{"compound": "O3-NaCoO2(10-14) surface", "method": "HSE06, as a correction to r2SCAN+rVV10", "ionization energy (HSE06) [eV]": 5.42, "HSE06 electron affinity [eV]": 1.31}